HSE06 predicts that a vanadium substitutional on silicon in alpha-quartz SiO<sub>2</sub> (No. 154) (charge 0, spin 1/2, about C2 symmetry, nucleus: V with 4 O at 1.76 to 1.77 Å, part of the defect and with the most spin) (remark: transition-metal guests' couplings missed their lab check; the orbital term is left out, and may be large) has an A<sub>dip</sub>(⁵¹V) (A<sub>∥</sub> = A<sub>iso</sub> + 2A_dip) of -96.7 MHz.
ωB97M-V//ωB97X-D3(BJ) gives gaseous GaH (name: gallium monohydride) (remark: more diffuse functions might bind the anion more) an anion relaxation energy (E<sub>relaxed</sub> − E<sub>neutral</sub> geometry) of -0.01 eV.
PBEsol Born charges predicts that the cell's unreacted O-H bonds (12, held in place) around the step O-H* + HfI4 → O-HfI3* + HI on hydroxyl-terminated α-Al<sub>2</sub>O<sub>3</sub>(0001) (15.3 μ-OH/nm²) (1.4 nm² cell) (remark: not checked against measurements; rough, from few k-points) has a total stretching-mode intensity I<sub>IR</sub> before the reaction step (surface-normal field) of 74 km/mol.
ωB97M-V//ωB97X-D3(BJ) predicts that the gas-phase dissociative electron attachment e⁻ + InCl(NEt2) → In(NEt2) + Cl⁻ (remark: not checked against measurements) has a thermodynamic energy threshold E<sub>thr</sub> at 0 K of -1.11 eV.
HSE06 on r2SCAN geometries gives an O atom (bonded to 3 In; 3.68 Å from the defect) at interstitial H (charge -1; as a hydroxyl; nearest metals Zn at 2.5 Å, Zn at 2.6 Å, In at 2.6 Å, In at 2.8 Å and Ga at 2.9 Å) in non-crystalline InGaZnO<sub>4</sub> (remark: such values missed their lab check; a learned potential made the glass; metals trap two of the electrons, and in HSE06 such forms are almost never as stable as charge +1; includes a lasting rearrangement of the glass) a C_Q(¹⁷O) of 5.67 MHz.
transition-state theory on rev-vdW-DF2//r2SCAN+rVV10 gives the reaction NH3(g) + CH3* → NH2* + CH4(g) (exchange with a surface group; the molecule's H atom bonds to the surface group's C atom, and the rest of the molecule stays on the surface) at a surface Ga atom on otherwise clean GaN(10-10) under +3.0% in-plane strain (a neighbouring N bears H, 1.40 nm² cell) (remark: not checked against measurements) a log10(rate/s⁻¹) per free site from the gas at 1 Torr, 700 °C of 1.7, a log10(rate/s⁻¹) per free site from the gas at 1 Torr, 900 °C of 1.8, a log10(rate/s⁻¹) per free site from the gas at 1 Torr, 1100 °C of 2.0, a log k (base 10, s⁻¹) referenced to the adsorbed state, T = 700 °C of 6.1, a log k (base 10, s⁻¹) referenced to the adsorbed state, T = 900 °C of 7.4 and a log k (base 10, s⁻¹) referenced to the adsorbed state, T = 1100 °C of 8.3.
RPBE predicts that DB_N (back bonds to two Ga and one Al) near the interface of Al<sub>2</sub>O<sub>3</sub> with (0001)-oriented Al<sub>0.25</sub>Ga<sub>0.75</sub>N (1.1 Å into the Al0.25Ga0.75N from interface 2, the N face, (000-1), of Al0.25Ga0.75N against Al2O3, total charge 0, reaction: N• + H2 → N-H + H) (remark: one path at one site in one model; the start was held apart, and is no minimum; a doubtful saddle; no saddle lies above both ends; not checked against measurements) has a barrier for the forward reaction of 0.00 eV.
RPBE ΔSCF on r2SCAN+rVV10 geometries gives a surface Ru atom (bonded to 9 Ru, and to Cl of the adsorbate; level with the adsorbate-free surface's top heavy atom; one of 4 alike) beside intact adsorbed NbCl5 on bare Ru(0001) (coverage 0.99 per nm²) (remark: its lab check passed, but had no case like this) a BE(Ru 3d5/2) relative to the Fermi edge with single-line experimental calibration of 279.67 eV and a Ru 3d5/2 core-level shift with respect to the substrate line of -0.33 eV.
PBEsol gives the band of the twist of SiH2 bonded to C and Si (one mode per cell) at the reacting site after the step Si2H6(g) → Si2H5* + H* (at the two atoms of one dimer (bare Si and bare C)) on (2×1) reconstruction of clean Si(001) (2.4 nm² cell) (remark: the product may have lower forms) a harmonic normal-mode frequency of 729 cm⁻¹.
ωB97X-D3(BJ) gives gaseous BCl(PH3)⁺ (doublet, cation of: chloro(phosphine)boron) a B-Cl internuclear distance of 1.660 Å, a B-P internuclear distance of 1.933 Å and a ∠Cl–B–P of 129 °.
r2SCAN with HSE06 band edges predicts that an yttrium substitutional on carbon in 4H-SiC (on the 2a site with 4 Si neighbours at a mean 1.89 Å) (remark: such peaks were too low in GaN; this method missed its lab check on levels) has a vertical emission energy for radiative hole capture by the -1 state of 2.34 eV.
r2SCAN predicts that Ni on an interfacial Si site (coincidence interface, Si-terminated NiSi<sub>2</sub>(111) / Ta-terminated WC-type TaN(0001)) (one antisite atom per 0.88 nm², matched at 7:12 surface cells, rotated by 10.9°, TaN strained by -1% and -1%) (remark: not checked against measurements; an idealized interface, with no sites tried inside the TaN) has an energy change on moving the solute from a substitutional site in bulk NiSi<sub>2</sub> to the most stable segregation site of 0.30 eV.
optB88-vdW//rev-vdW-DF2 gives Al(C<sub>2</sub>H<sub>5</sub>)<sub>3</sub> adspecies on the Al termination of RuAl(100) (remark: the same calculation in rev-vdW-DF2 missed its lab check on binding energies) an adsorption Gibbs free energy ΔG<sub>ads</sub>(T, p) at T = 200 °C and p = 10 Pa, harmonic approximation of -0.18 eV, an adsorption Gibbs free energy ΔG<sub>ads</sub>(T, p) at T = 300 °C and p = 10 Pa, harmonic approximation of 0.13 eV and an adsorption Gibbs free energy ΔG<sub>ads</sub>(T, p) at T = 400 °C and p = 10 Pa, harmonic approximation of 0.44 eV.
HISS predicts that a zinc substitutional on aluminum in 2H-AlN (net spin 2 μB at charge +1 and 1 μB at charge 0) (remark: such values missed their lab check) has a vertical emission energy for radiative capture of an electron by the defect in charge state +1 of 5.30 eV and a vertical photoionisation energy for hole release from charge state +1 of 1.31 eV.
PBEsol gives the [1-11] step on the (110) surface of MoSi<sub>2</sub> (C11b structure, unreconstructed, one layer high, from the vicinal (2 1 -1) surface with terraces 5.9 Å wide, lowest-energy edge termination in PBEsol at midway chemical potentials, whose least coordinated atom is Si with 5 neighbours, stoichiometric, for the Si atom with 5 neighbours within 3.13 Å) a displacement u<sub>⊥</sub> from the bulk lattice site (normal to the vicinal plane, positive outwards) of -0.12 Å and an average bond length change relative to bulk of -2.9 %.
transition-state theory on r2SCAN+rVV10 gives the reaction MoOF4 → MoOF3* + F* at a full inhibitor layer of butanethiol (bound by BuSH → C4H9S* + ½ H2; 5.9 per nm²), less one molecule per cell, on clean molybdenum (110) surface (1.54 nm² cell, gas at 10 Pa) (remark: not checked against measurements; from a constrained structure, not a true saddle; the adsorbed precursor is ionized, so this holds only at about one per cell; the inhibitors move aside, over an unknown barrier; the top may be a constrained point on the way into the layer; with estimated vibrations) a log10 of the net turnover frequency in s⁻¹ at 250 °C, neglecting competing reactions of 4.2, a log10 of the net turnover frequency in s⁻¹ at 400 °C, neglecting competing reactions of 4.2 and a log10 of the net turnover frequency in s⁻¹ at 550 °C, neglecting competing reactions of 3.9.
LAK on r2SCAN geometries gives an O atom (bonded to 3 In and 1 Zn; 3.89 Å from the defect) at an O vacancy (charge +2; the missing O was bonded to 3 In and 1 Zn; nearest metals In at 2.5 Å, In at 2.5 Å, In at 2.6 Å, Zn at 2.7 Å and In at 3.3 Å) in amorphous In-Ga-Zn oxide (In:Ga:Zn = 10:1:1) (remark: such values missed their lab check; a learned potential made the glass) a C_Q(¹⁷O) of 1.57 MHz.
r2SCAN gives interstitial oxygen in amorphous indium gallium zinc oxide (In:Ga:Zn = 1:4:1) (at a site where it rests at charge 0 as a peroxide ion, with O bonded to Ga at 2.06 Å, In at 2.26 Å, Zn at 2.29 Å, and O bonded to Ga at 1.97 Å, In at 2.17 Å) (remark: a learned potential made the glass; not checked against measurements, and a related check on crystals missed; one site in one model) a (0/2-) transition level above the valence band of 1.18 eV.
ωB97M-V without VV10//ωB97X-D3(BJ) predicts that gaseous RhMe(CO) (name: carbonyl(methyl)rhodium) (remark: not checked against measurements) has a mean static electronic polarizability ⟨α⟩ of 9.73 Å^3.
r2SCAN + Boltzmann transport with electron-phonon scattering predicts that Hf<sub>2</sub>Ge (No. 140) (remark: this method missed its lab check) has an a-axis phonon-limited resistivity at 295 K of 35.5 μΩ-cm, an electron-phonon resistivity at 295 K along [001] of 13.8 μΩ-cm, a resistivity due to phonon scattering at T = 295 K (1/σ<sub>avg</sub>, with σ averaged over directions) of 23.3 μΩ-cm and an electron mean free path λ at 295 K, from the ρλ product and the phonon-limited resistivity of 8.30 nm.
B2GP-PLYP-D3(BJ)//ωB97X-D3(BJ) predicts that gaseous ZnEt2(NCMe) (name: (acetonitrile)diethylzinc) (remark: not checked against measurements; the ion is at best metastable) has a vertical detachment energy of the anion of 1.28 eV.
PBEsol on r2SCAN geometries predicts that an extra Ge atom in amorphous Si3N4 (charge +1, Fermi level at mid-gap, mean over cells' lowest sites) (remark: not checked against measurements; a learned potential made the glass; the guest binds to a flaw of the glass in some cells; charge or spin leaves the guest in some cells) has an insertion energy relative to bulk Ge of 2.22 eV and a solution energy relative to a free Ge atom of -1.93 eV.
DD-RSH-CAM gives Cu on Sn's site in rutile SnO2 (P42/mnm) a distance between Cu and its nearest neighbor O in the +1 charge state of 1.99 Å, a Cu displacement from the ideal lattice site, charge state +1 of 0.00 Å, a distance between Cu and its nearest neighbor O in the 0 charge state of 1.93 Å, a Cu displacement from the ideal lattice site, charge state 0 of 0.10 Å, a distance between Cu and its nearest neighbor O in the -1 charge state of 2.01 Å and a Cu displacement from the ideal lattice site, charge state -1 of 0.00 Å.
r2SCAN gives interstitial Na in amorphous Ta<sub>3</sub>N<sub>5</sub> (charge +1, mean over cells' lowest sites) (remark: a learned potential made the glass) a Q<sub>B</sub>(Na) of 0.88 e and a total spin magnetic moment of 0 μB.
non-spin-polarized r2SCAN+rVV10//rev-vdW-DF2 in VASP gives the surface reaction BCl(ads) → B(ads) + Cl(ads) on Ir(111) (remark: the same calculation in rev-vdW-DF2 missed its lab check; these minima needn't be the lowest) an E<sub>a</sub> (forward, from the last local minimum before the TS) of 1.204 eV and a reverse barrier from the local minimum just after the transition state of 0.492 eV.
LAK on r2SCAN geometries predicts that a Zn atom (bonded to 4 O; 3.09 Å from the defect) at an O vacancy holding two H (charge 0; as two H on metals; the missing O was bonded to 2 Ga and 2 Zn; nearest metals Ga at 1.9 Å, Zn at 2.3 Å, Zn at 2.7 Å, Zn at 3.0 Å and Ga at 3.0 Å) in amorphous oxide of Ga and Zn in the atomic ratio 1:1 (remark: such values missed their lab check; a learned potential made the glass) has a ⁶⁷Zn quadrupolar coupling constant C_Q of 15.7 MHz.
transition-state theory on RPBE with PBEsol's prefactor predicts that one adsorbed Cu atom on a (111)-oriented Rh substrate compressed by 3% along both in-plane directions (remark: not checked against measurements) has a per-path rate constant for hopping in the lowest-barrier direction at 25 °C of 5.5e+10 s⁻¹.
HSE06 ΔSCF on r2SCAN geometries predicts that an O atom (neighbours Ga at 1.91 Å (which has 3 O), In at 2.20 Å (6 O), In at 2.22 Å (5 O), In at 2.31 Å (6 O); 2.61 Å from the defect) at an O vacancy holding one H (charge -1; as H on metal; the missing O was bonded to 2 In and 1 Ga; nearest metals In at 1.7 Å, In at 1.8 Å, In at 2.1 Å, In at 3.0 Å and In at 3.6 Å) in amorphous In-Ga-Zn-O (In:Ga:Zn = 4:1:1) (remark: not checked against measurements; a learned potential made the glass; it may ionize in a larger cell; metals trap two of the electrons, and in HSE06 such forms are almost never as stable as charge +1; without the cell's charged background, about 0.2 eV higher per unit of positive charge) has an O 1s XPS binding energy shift vs. the mean over O atoms in the defect-free film of 0.13 eV.
a collision-limit estimate on r2SCAN-D4//PBE0-D3(BJ) predicts that the gas-phase reaction Re(CO)4 → Re(CO)3 + CO (remark: not checked against measurements) has an upper limit of log10 k∞ (k∞ in s⁻¹) at 200 °C of -6.1, an upper limit of log10 k∞ (k∞ in s⁻¹) at 300 °C of -1.9 and an upper limit of log10 k∞ (k∞ in s⁻¹) at 400 °C of 1.1.
r2SCAN + Landauer transport gives the bcc W(110)/H/bcc W(110) junction with 7 H atoms per nm² (listed from the bottom up, close-packed rows parallel) (remark: this method missed its lab check on sharp joins of pure metals; an idealized interface) a specific resistance of 0.491 fΩ m², a ⟨R⟩, average electron reflection probability of 28.2 % and a Landauer G/A of 0.5746 ×10¹⁵ S/m².
r2SCAN-D4//ωB97X-D3(BJ) predicts that gaseous GeF(OH)2 (name: fluorodihydroxogermanium) (remark: not checked against measurements) has a vertical ionization potential of 9.60 eV, an adiabatic ionisation energy of 8.52 eV, a vertical electron affinity of 1.79 eV, an adiabatic electron affinity (AEA) of 2.72 eV and a vertical detachment energy of the anion of 3.44 eV.
LAK on r2SCAN geometries predicts that an O atom (bonded to 1 In and 3 Zn; 1.80 Å from the defect) at interstitial H (charge -1; as a hydroxyl; nearest metals Zn at 2.2 Å, Zn at 2.4 Å, In at 2.6 Å, In at 2.6 Å and In at 2.7 Å) in amorphous oxide of In and Zn in the atomic ratio 1:1 (remark: such values missed their lab check; a learned potential made the glass; metals trap two of the electrons, and in HSE06 such forms are almost never as stable as charge +1; includes a lasting rearrangement of the glass) has a C_Q(¹⁷O) of 3.40 MHz.